DFT results

Si-N hydrolysis in SiF3-NHSiH3 (SiN cluster model, aqueous, F⁻-assisted), with 3 extra explicit water molecules and 1 M etchant, via an associative route; ωB97M-V/C-PCM//B3LYP-D4 (remark: this method missed its lab check); Gibbs energy of the third intermediate relative to the separated reactants (adduct, 25 °C) -58.9 kJ/mol; Gibbs energy of the fourth transition state relative to the separated reactants (Si-F breaks, 25 °C) 14.1 kJ/mol; Gibbs energy of the fourth intermediate relative to the separated reactants (adduct, 25 °C) -21.4 kJ/mol; Gibbs energy of the fifth transition state relative to the separated reactants (Si-O forms, 25 °C) 5.2 kJ/mol; Gibbs energy of the fifth intermediate relative to the separated reactants (adduct, 25 °C) -25.0 kJ/mol; Gibbs energy of the sixth transition state relative to the separated reactants (Si-N breaks and H transfer, 25 °C) -13.9 kJ/mol
the aqueous cleavage of the Nb-N bond of NbO(OH)2-NHNbO(OH)2 (a cluster model of the oxidised surface of a nitride of Nb) by H3PO4, 3 further explicit waters, etchant at 1 mol/L, a path on which the metal first binds the new group; PBE0-D3(BJ)/SMD//B3LYP-D4 (remark: this method missed its lab check; includes the metal's uptake of water; the metal may hold too few waters; forms with a further bridge, which can be much lower, were left out); Gibbs energy of the third intermediate relative to the separated reactants (with the bond whole and a new group other than water on the metal, 25 °C) -67.9 kJ/mol; Gibbs energy of the fourth transition state relative to the separated reactants (Nb-N breaks, 25 °C) -55.7 kJ/mol; Gibbs energy of the product complex relative to the separated reactants (25 °C) -126.8 kJ/mol
combined attack of HF and H3O⁺ on a Si(NH2)3-NHSi(CH3)3 cluster representing SiCN with Si–N bond rupture in aqueous medium, associative mechanism, 3 additional explicit waters, preformed etchant complex at 1 mol/L; PBE0-D3(BJ)/SMD//B3LYP-D4 (remark: this method missed its lab check); Gibbs energy of the third intermediate relative to the separated reactants (adduct, 25 °C) -151.6 kJ/mol; Gibbs energy of the fourth transition state relative to the separated reactants (H transfer, 25 °C) -131.4 kJ/mol; Gibbs energy of the fourth intermediate relative to the separated reactants (adduct, 25 °C) -127.4 kJ/mol; Gibbs energy of the fifth transition state relative to the separated reactants (H transfer, 25 °C) -118.2 kJ/mol; Gibbs energy of the fifth intermediate relative to the separated reactants (adduct, 25 °C) -139.1 kJ/mol; Gibbs energy of the sixth transition state relative to the separated reactants (Si-N breaks, 25 °C) -104.4 kJ/mol
Si–O bond-breaking reaction of the SiO2 model cluster Si(OH)F2-OSiH3 with HO2⁻ (O–O bond retained) in water, with 3 extra explicit water molecules and 1 M etchant, via an associative route; r2SCAN-D4/SMD//B3LYP-D4 (remark: this method missed its lab check); Gibbs energy of the third intermediate relative to the separated reactants (adduct, 25 °C) 13.0 kJ/mol; Gibbs energy of the fourth transition state relative to the separated reactants (Si-O breaks, 25 °C) 14.3 kJ/mol; Gibbs energy of the product complex relative to the separated reactants (25 °C) -29.3 kJ/mol